First-principles data

Calculations on CCHCHC* on Pt(111) with rev-vdW-DF2 yield a shortest bond from adsorbate C to surface Pt of 1.97 Å, a longest C-C bond length within the adsorbate of 1.48 Å and a C-H bond length within the adsorbate of 1.09 Å.